Computed values

DFT-r2SCAN gives intermetallic NbW3 (Immm, orthorhombic) an incompressibility of 282 GPa.
r2SCAN+rVV10 gives MgPb4S4Se (Cm, monoclinic) a calculated widest gap in the density of states around E_F of 0.551 eV and a calculated energy gap between occupied and unoccupied states of 0.551 eV.
rVV10 predicts that the C_N defect (site 1 of 2) in CoIN2O2 (Pnma, orthorhombic) (substituted fraction x = 1/16) (remark: doubtful: the cell isn't fully relaxed) has an energy of substitution of -0.73 eV.
DFT-PBEsol predicts that a (110)-oriented surface of intermetallic Ir3Rh2 (I4/mmm, tetragonal) (3.8 Å thick layer) has a near-Fermi-level density of states (DOS, window half-width ≈ 0.2 eV) of 1.924 states/eV per atom.
DFT-r2SCAN predicts that the B_C defect (site 2 of 4) in C4N3Na (P-1, triclinic) (3.12% B doping) has a unit cell dimension a of 3.673 Å, a unit cell dimension b of 7.725 Å, a c-axis lattice parameter of 9.290 Å, an average nearest-neighbor distance at the doped site of 1.279 Å and a relative change in volume per atom of 0.856 %.
r2SCAN+D4 gives barium bismuth oxide (BaBi2O6) (P-31m, trigonal) an atomic volume of 17.3 Å³/atom.
DFT-r2SCAN gives the neutral Y_i defect in yttrium rhodium gallium silicide (Y3RhGa3Si2) (P31m, trigonal) (27 atoms per supercell) a maximum host-atom displacement of 0.761 Å.
DFT-HSE06 predicts that a (11-20)-oriented surface of As2B4PSb (R3m, rhombohedral) (3.4 Å thick layer) has a calculated electronic band gap of 2.04 eV.
DFT (LDA) predicts that a neutral Cu vacancy in CuNi3Sn2Sb (Cm) (35-atom cell, from the pure elements) (remark: doubtful: it includes the strain energy of another functional's geometry) has a formation energy of 0.63 eV.
DFT-r2SCAN predicts that a (110)-oriented surface of intermetallic Zr3Ti2Ag (P4/mmm, tetragonal) (6.5 Å thick layer) has an avg. NN distance r_NN of 2.915 Å, a z_max − z_min of the slab's atomic positions of 4.392 Å and a minimum interatomic distance of 2.830 Å.
SOGGA predicts that CaNa2O7P2 (P-1, triclinic) has a calculated widest gap in the density of states around E_F of 5.035 eV and a calculated energy gap between occupied and unoccupied states of 5.035 eV.
optPBE-vdW gives Si substituting for Sb in BiSbTe (Pnma) (1 in 8) an energy of substitution of 1.12 eV.
DFT (LDA) predicts that the (110) surface of V2Al3 (P4/m) (8.5 Å film) has a calculated electronic band gap of 0.00 eV.
DFT (LDA) gives the Zn_Ge defect (site 1 of 2) in nickel germanide (Ni2Ge) (P-62m, hexagonal) (substituted fraction x = 1/9) (remark: doubtful: it includes the strain energy of another functional's geometry) an energy of substitution of 0.60 eV.
DFT-PBEsol predicts that a (001)-oriented surface of intermetallic AgCu (P4/nmm, tetragonal) (14.0 Å thick layer) has a work function Φ of 4.42 eV.
HISS predicts that a (110)-oriented surface of Mg2O8Si3 (C2/m, monoclinic) (14.2 Å thick layer) has a calculated electronic band gap of 7.23 eV.